{"formula": "a-InGaO (In:Ga = 1:1)", "case": "O atom (bonded to 3 Ga; 3.87 Å from the defect) at interstitial H (charge -1; as H on metal; nearest metals In at 1.8 Å, In at 2.1 Å, Ga at 2.7 Å, In at 3.2 Å and Ga at 3.4 Å)", "xc": "LAK on r²SCAN geometries", "remark": "such values missed their lab check; a learned potential made the glass; usually not the lowest form at this charge; includes a lasting rearrangement of the glass", "electric quadrupole coupling constant C_Q of the O-17 nucleus [MHz]": 3.42}
{"formula": "monoclinic HfO2", "sg": "#14", "case": "La_Hf-Nb_Hf, charge 0, atom: Nb with 7 O at 1.87 to 2.24 Å, part of the defect", "xc": "r2SCAN", "ground-state partial charge on niobium from Bader analysis [e]": 2.81}
{"formula": "Mg and Zr co-doped wurtzite AlN (8.33% and 8.33% of cation sites, respectively)", "case": "(0001) film at -3% biaxial strain, one quasi-random Al40Mg4Zr4N48 cell, uniform polarization reversal through the layered hexagonal structure", "xc": "r²SCAN+rVV10", "mean anion displacement relative to the cations [Å]": 1.265, "average effective charge carried by an anion during switching [e]": -2.91}
{"formula": "amorphous 3:1:2 indium-gallium-zinc oxide", "case": "Zn atom (bonded to 4 O; 3.95 Å from the defect) at interstitial H (charge -1; as H on metal; nearest metals In at 1.9 Å, In at 2.0 Å, Zn at 2.3 Å, Zn at 2.8 Å and In at 3.2 Å)", "xc": "LAK on r²SCAN geometries", "remark": "such values missed their lab check; a learned potential made the glass; usually not the lowest form at this charge", "QCC C_Q for Zn-67 [MHz]": -27.9}
{"formula": "2H-WSe2", "sg": "P63/mmc", "case": "Nb on W's site next to interstitial H, 2H polytype, at the measured lattice, charge 0, C2v symmetry, local vibrational mode: the 2nd highest of 4", "xc": "r2SCAN", "Δω_harm (H→D at the defect) [cm^-1]": -396.1, "harmonic H/D frequency ratio with the defect's H replaced by D": 1.412}
{"formula": "amorphous In-Zn oxide (In:Zn = 1:5)", "case": "Zn atom (bonded to 4 O; 3.64 Å from the defect) at an O vacancy (charge +2; the missing O was bonded to 3 In and 1 Zn; nearest metals In at 2.3 Å, In at 2.4 Å, In at 2.7 Å, Zn at 2.8 Å and Zn at 3.2 Å)", "xc": "r2SCAN", "remark": "not checked against measurements; a learned potential made the glass; without the cell's charged background, about 0.2 eV higher per unit of positive charge; with the core hole its sign may differ", "initial-state Zn 1s core-level shift (CLS) from the mean Zn binding energy in the defect-free film [eV]": 0.19, "ΔEB(Zn 1s, initial state) with respect to the same site in the defect-free cell [eV]": 0.07}
{"formula": "SiF3-SiH2OH + HO2⁻ reaction in water (Si–Si bond oxidation, silicon cluster model)", "case": "3 further explicit waters, etchant at 1 mol/L, an alternative to the lowest path found, multistep oxidation", "xc": "ωB97M-V/C-PCM//B3LYP-D4", "remark": "this method missed its lab check", "free energy of activation ΔG_act (25 °C, max. rise from reactants or any prior minimum) [kJ mol⁻¹]": 74.5}
{"formula": "cubic diamond (C)", "case": "point defect Os_C, charge -1, spin 1/2, about C3v symmetry, nucleus: Os with 12 C at 1.82 to 2.59 Å, part of the defect and with the most spin", "xc": "PBEsol on HSE06 geometries", "remark": "transition-metal guests' couplings missed their lab check; the orbital term is left out, and may be large; the isotropic part lacks core polarization", "Os-189 anisotropic HFCC b (A∥ = a + 2b) [MHz]": 131}
{"formula": "ZrF4-then-SiH2Cl2 thermal ALD process for ZrSi2 on Si-terminated ZrSi2(021) (axes c < a < b)", "case": "doses: 10 Pa for 2 s then 100 Pa for 10 s, with 5 s purges", "xc": "a mean-field microkinetic model on RPBE//rev-vdW-DF2 (worse than guessing on published processes)", "remark": "this model missed its lab check; some by-products' volatility is assumed; no growth of ZrSi2; that may be false, as this functional puts deposition too far uphill", "net per-cycle Si growth at 100 °C [atoms/nm²]": 0.00, "net per-cycle Zr growth at 100 °C [atoms/nm²]": 0.00, "net per-cycle Si growth at 200 °C [atoms/nm²]": 0.00, "net per-cycle Zr growth at 200 °C [atoms/nm²]": 0.00, "net per-cycle Si growth at 300 °C [atoms/nm²]": 0.00, "net per-cycle Zr growth at 300 °C [atoms/nm²]": 0.00}
{"formula": "beta-Ga2O3", "sg": "C2/m", "case": "Fe on Ga's site next to In on Ga's site, charge 0, spin 5/2, on the Ga site with 6 O at a mean 2.00 Å and the Ga site with 6 O at a mean 2.00 Å, about C1 symmetry, nucleus: O with 3 Ga at 1.86 to 2.07 Å and 1 Fe at 2.10 Å, 2.1 Å from the atom with the most spin", "xc": "HSE06", "p-orbital spin population in the atom's PAW sphere [electrons]": 0.057}
{"formula": "In at the Rh/TiN coincidence phase boundary with (111) planes facing each other and Ti-terminated TiN", "case": "one solute atom per 1.00 nm², matched at 16:13 surface cells, rotated by 13.9°, TiN strained by -0.4% and -0.4%", "xc": "PBEsol", "remark": "not checked against measurements; an idealized interface, with no sites tried inside the TiN", "E_seg,min (from a bulk Rh substitutional site, negative if bound) [eV]": -0.26}
{"formula": "H3PO4-facilitated splitting of the Si–N linkage of SiF3-NHSiF3 (a molecular model of silicon nitride) by water in aqueous media", "case": "3 further explicit waters, etchant at 1 mol/L, associative path", "xc": "PBE0-D3(BJ)/SMD//B3LYP-D4", "remark": "this method missed its lab check", "ΔG(separated reactants → adduct Int4) at 25 °C [kJ mol⁻¹]": -6.3, "G_rel(TS5), separated-reactant reference, Si–O cleavage and H transfer, 25 °C [kJ mol⁻¹]": 27.8, "free-energy difference at 25 °C (fifth intermediate, an adduct, minus separated reactants) [kJ mol⁻¹]": 8.0, "ΔG(isolated reactants → TS6) at 25 °C with the Si-N bond breaking in TS6 [kJ mol⁻¹]": 10.5, "Gibbs free energy change from the separated reactants to the product complex at 25 °C [kJ mol⁻¹]": -23.6}
{"formula": "wurtzite GaN", "sg": "#186", "case": "Cd_Ga-H_i, charge 0, atom: Cd with 4 N at 2.16 to 2.36 Å, part of the defect", "xc": "r²SCAN ΔSCF", "remark": "such values missed their lab check, which had only other elements", "ΔEB(Cd 3d) relative to Cd_Ga (q = -1) [eV]": 1.01, "initial-state contribution to the Cd 3d core-level shift relative to substitutional Cd on the Ga site in charge state -1 [eV]": 0.93, "final-state contribution to the Cd 3d core-level shift relative to Cd on the Ga site in charge state -1 [eV]": 0.08}
{"formula": "Y at the fcc Cu Σ13 (320)[001] symmetric tilt boundary", "case": "one solute atom per 0.69 nm²", "xc": "PBEsol", "remark": "the same calculation in r2SCAN missed its lab check", "E_seg,min (from a bulk Cu substitutional site, negative if bound) [eV]": -1.79}
{"formula": "Mo at the W Σ3 (111) symmetric tilt GB with [1-10] tilt axis (bcc)", "case": "substituting on the most open W site, one solute atom per 0.70 nm²", "xc": "r2SCAN", "remark": "this method missed its lab check", "segregation energy relative to a substitutional site in bulk W (negative = favorable segregation) [eV]": -0.08}
{"formula": "amorphous 2:1:3 indium-gallium-zinc oxide", "case": "Zn atom (neighbours O at 1.97, 1.99 and 2.06 Å; H at 1.63 Å; nearest metal Zn at 2.81 Å; 1.63 Å from the defect) at interstitial H (charge -1; as H on metal; nearest metals Zn at 1.6 Å, Zn at 1.7 Å, Zn at 2.8 Å, Zn at 2.8 Å and Ga at 3.0 Å)", "xc": "LAK on r²SCAN geometries", "remark": "such values missed their lab check; a learned potential made the glass; usually not the lowest form at this charge", "QCC C_Q for Zn-67 [MHz]": 15.4, "asymmetry parameter η of the electric field gradient tensor": 0.12}
{"formula": "bulk PbF2", "sg": "Fm-3m", "case": "etch reaction PbF2(s) + 2 pyridine(g) → PbF2(py)2(g) (py = pyridine)", "xc": "RPBE//r²SCAN+rVV10", "remark": "only r2SCAN+rVV10 has a lab check's verdict", "overall reaction energy per atom removed [eV]": 0.59}
{"formula": "alpha-quartz SiO2", "sg": "P3221", "case": "Hf on Si's site next to P on Si's site, charge 0, spin 1/2, about C1 symmetry, nucleus: O with 1 Si at 1.62 Å and 1 P at 1.65 Å, 1.65 Å from the atom with the most spin", "xc": "HSE06", "remark": "this charge is never the stable one", "a_iso(¹⁷O) [MHz]": -177, "¹⁷O dipolar hyperfine coupling T (A∥ = a_iso + 2T) [MHz]": -21.7, "eQV_zz/h at the ¹⁷O nucleus [MHz]": -6.47, "ηQ": 0.30, "net spin within the atom's Voronoi cell [electrons]": 0.141, "s-orbital spin population in the atom's PAW sphere [electrons]": 0.020}
{"formula": "NH2/NH-terminated β-Si3N4(0001) with 6.0 NH2 nm⁻² and 6.0 NH nm⁻²", "case": "C atom (in C12H29N3Ta; bonded to 3 H and C; one of 7 alike) of the adsorbed product of the step N-H* + Ta(NtBu)(NEt2)3 → N-Ta(NtBu)(NEt2)2* + HNEt2, coverage 0.67 per nm²", "xc": "PBEsol ΔSCF on r²SCAN+rVV10 geometries", "remark": "not checked against measurements; the product may have lower forms", "core-level C 1s binding-energy shift (relative to C bonded to 3 H and C in gaseous Ta(NtBu)(NEt2)3, C-C 1.53 Å) [eV]": -0.75}
{"formula": "gaseous PdCl2(tmeda)", "case": "name: dichloro(tetramethylethylenediamine)palladium", "xc": "binary-encounter-Bethe (BEB) theory on G0W0 levels//ωB97X-D3(BJ)", "remark": "not checked against measurements", "total EI cross section (70 eV) [Å²]": 36.8, "total EI cross section (100 eV) [Å²]": 35.7, "total EI cross section (200 eV) [Å²]": 28.4, "total EI cross section (500 eV) [Å²]": 16.7, "total EI cross section (1000 eV) [Å²]": 10.1}
{"formula": "interstitial-type O defect near the boundary of non-crystalline HfO2 on non-crystalline InGaZnO4", "case": "0.0 Å into the amorphous HfO2 from interface 1, bonded to 2 O at charge +2, bonded to 1 Ga + 1 Hf + 1 Zn at charge -2", "xc": "HSE06", "remark": "one site in one model; the defect moves or rebonds away from this site; its depth differs with its charge", "integrated spin density in charge state -2 [μB]": 0.00, "shortest interatomic distance from the O atom to a bonded neighbour, Ga, charge state -2 [Å]": 1.836, "IAO-based partial atomic charge on O at total charge -2 [e]": -0.94}
{"formula": "pristine Ru(0001)", "case": "band of the umbrella of CH3 bonded to three Ru (one mode per cell) at the reacting site after the step OMe* → O* + CH3* (earlier: OMe is adsorbed alone), 1.0 nm² cell", "xc": "rev-vdW-DF2", "remark": "such values missed their lab check in r2SCAN+rVV10; the product may have lower forms", "harmonic frequency [cm^-1]": 1165}
{"formula": "GaSe multilayer (N = 4) with stacking sequence (AbbA)(BaaB)(AccA)(CaaC)", "case": "sites lettered from the bottom, anions in capitals", "xc": "r²SCAN+rVV10", "unit-cell parameter frozen at the single-layer value [Å]": 3.751}
{"formula": "gas-phase ligand-exchange reaction Mo(CH2CHCH2)4 + Zn(C2H5)2 → Mo(CH2CHCH2)3(C2H5) + Zn(CH2CHCH2)(C2H5)", "xc": "ωB97M-V//ωB97X-D3(BJ)", "remark": "not checked against measurements", "enthalpy change from reactants to products at 298 K [kJ mol⁻¹]": 45.7, "reaction Gibbs energy ΔrG at 100 °C and 1 bar [kJ mol⁻¹]": 34.8, "reaction Gibbs energy ΔrG at 200 °C and 1 bar [kJ mol⁻¹]": 32.1, "reaction Gibbs energy ΔrG at 300 °C and 1 bar [kJ mol⁻¹]": 29.5, "reaction Gibbs energy ΔrG at 400 °C and 1 bar [kJ mol⁻¹]": 26.9}
{"formula": "CH3CNCH3 adsorbed on Al-terminated Ni2Al3(10-11)", "xc": "rev-vdW-DF2", "Bader charge on the adsorbate (net) [e]": -2.20, "adsorption-induced work function change at a coverage of one adsorbate per 1.21 nm² [eV]": -0.27, "highest harmonic wavenumber of the adsorbate [cm^-1]": 2988}
{"formula": "diamond-cubic Ge", "sg": "Fd-3m", "case": "Cu on Ge's site, at the measured lattice, charge 0, spin 1/2, about Cs symmetry, nucleus: Cu with 4 Ge at 2.30 to 2.38 Å, part of the defect and with the most spin", "xc": "r²SCAN on HSE06 geometries", "remark": "transition-metal guests' couplings missed their lab check; probably depends on the cell's size; sensitive to the k-mesh; rough, as it's sensitive to the k-mesh; the orbital term is left out, and may be large", "dipolar ⁶³Cu hyperfine coupling A_dip (A∥ = A_iso + 2A_dip) [MHz]": 35.6}
{"formula": "(0001)-oriented wurtzite-phase ZnO, surface-hydroxylated to 5.6 bridging OH groups/nm²", "case": "surface Zn atom (bonded to 3 O, and to N of the adsorbate; 1.0 Å below the adsorbate-free surface's top heavy atom) beside intact adsorbed HfCp(NMe2)3, coverage 0.92 per nm²", "xc": "r²SCAN on r²SCAN+rVV10 geometries", "remark": "the slab has an unscreened polarization field; partly dissociated, with a bond stretched by over 18%; a bond of the surface opens; less sure, as electrons probably drifted into a level that the hole pulls down", "q_Bader(Zn) with the core hole (hole charge included) [e]": 1.81}
{"formula": "exit-channel complex of the gas-phase Ni(CH2CHCH2)2 + GeH4 → NiH(CH2CHCH2) + GeH3CH2CHCH2 ligand exchange", "case": "singlet", "xc": "ωB97X-D3(BJ)", "Ni–C distance (bond broken in the reaction) [Å]": 2.00, "Mayer bond order of the Ni–C bond broken in the reaction": 1.13, "Ge–H distance (bond broken in the reaction) [Å]": 2.79, "Mayer bond order of the Ge–H bond broken in the reaction": 0.03, "Ni–H distance (bond formed in the reaction) [Å]": 1.46, "Ni-H MBO (bond formed on reaction)": 0.70}
{"formula": "a-GaZnO (Ga:Zn = 5:1)", "case": "O atom (bonded to 3 Ga; 3.35 Å from the defect) at interstitial H (charge +1; as a hydroxyl; nearest metals Ga at 2.4 Å, Ga at 2.5 Å, Ga at 2.9 Å, Ga at 3.1 Å and Zn at 3.3 Å)", "xc": "r2SCAN", "remark": "such values missed their lab check; a learned potential made the glass; the sign means little, as η is near 1", "electric quadrupole coupling constant C_Q of the O-17 nucleus [MHz]": 4.24, "asymmetry parameter η of the electric field gradient tensor": 0.90}
{"formula": "clean iridium (111) surface", "case": "ordered monolayer of the phosphonic acid C12H11O3P (R-PO(OH)2 → RPO3H* + ½ H2, R = biphenyl-4-yl), 4.49 molecules per nm², 2 per cell", "xc": "optB88-vdW on rev-vdW-DF2 geometries", "remark": "not checked against measurements; a thicker slab probably binds a little more strongly", "average reaction energy per adsorbate (uncoated surface and gas as reference, negative = favourable) [eV]": -2.19}
{"formula": "wurtzite AlN", "case": "point defect Sb_N, charge +1, spin 1/2, about C3v symmetry, nucleus: Al with 4 N at 1.85 to 1.95 Å and 1 Al at 2.61 Å, 4.73 Å from the atom with the most spin, mean of 3 alike", "xc": "HSE06", "net spin within the atom's Voronoi cell [electrons]": 0.007, "s-orbital spin population in the atom's PAW sphere [electrons]": 0.001, "p-orbital spin population in the atom's PAW sphere [electrons]": 0.003, "d-projected spin magnetization within the atom's PAW sphere [electrons]": 0.001}
{"formula": "bulk GaAs (F-43m) in which Sn substitutes for 6.25% of the As (N_Sn = 1.4×10²¹ cm⁻³)", "case": "periodic array of neutral dopants, at the undoped r2SCAN lattice, no spin-orbit coupling", "xc": "r2SCAN", "remark": "not checked against measurements", "valence band maximum relative to the Fermi level [eV]": 0.288, "CBM position above EF [eV]": 1.040}